First-principles data

| Formula | Symmetry | Case | Functional | Remark | Highest Γ-point phonon frequency [cm-1] |
|---|---|---|---|---|---|
| Sr2CuPbTe4 | P2/m | - | r²SCAN | without LO-TO splitting | 160 |
| Heusler TiCo2Al | Fm-3m | +3.6% biaxial strain in the (001) plane | GGA-PBEsol | without LO-TO splitting | 372 |
| Ta2TiNb3 | R-3m | on the lattice of Ta2Nb3V | HSE | without LO-TO splitting | 372 |
| KPd2H | Fd-3m | - | MACE-MPA-0 (machine-learned potential) | without LO-TO splitting | 1111 |
| Sr2Sn | Fm-3m | - | GGA-PBEsol | without LO-TO splitting | 112 |
| Sr2ZnNAs | P21/m | - | GGA-PBEsol | without LO-TO splitting | 595 |
| YAl2 | P6/mmm | +2% biaxial strain in the (0001) plane, other dimensions held | GGA-PBEsol | without LO-TO splitting | 333 |
| LuNi4Sn | Cmmm | - | GGA-PBEsol | without LO-TO splitting | 336 |